r²SCAN predicts that Zn₃PtNb₁₂ [Pmmm, no. 47] has an Im ε_inter at ħω = 3 eV of 18 and an Im ε_inter at ħω = 5 eV of 10.